Computed values

* YScO3 [Pnma, #62], Cd atom occupying a Sc lattice site, 1 in every 8 substituted: DFT-r2SCAN net spin magnetisation per cell 1 Bohr magnetons, highest spin magnetic moment among all atomic sites 0.165 Bohr magnetons
* Ag9In5 [P3m1, #156]: DFT-PBEsol formation enthalpy 0.06 eV/atom